DFT results

Calculations on SnP [I4mm] (r2SCAN structure) with PBEsol + Boltzmann transport with a constant mean free path (remark: the same calculation in r2SCAN missed its lab check; so anisotropic that a polycrystal's value can lie far from the mean) yield an apparent charge-carrier density from the modulus of the mean Hall constant at 295 K of 2.09 ×10²² cm⁻³ and a Hall mobility at 295 K normalized to a 1 nm mean free path of 2.39 cm2/V·s.